crystal	method	remark	thermochemical threshold energy at 0 K [eV]
gas-phase DEA channel GeCl2(OH2) + e⁻ → GeCl(OH2)⁻ (as loosely bound fragments) + Cl	r²SCAN-D4//ωB97X-D3(BJ)	not checked against measurements	2.86
the gas-phase dissociative ionization e⁻ + SnCl2(NMe2) → SnCl2⁺ + NMe2 + 2 e⁻	ωB97M-V//ωB97X-D3(BJ)	not checked against measurements	10.97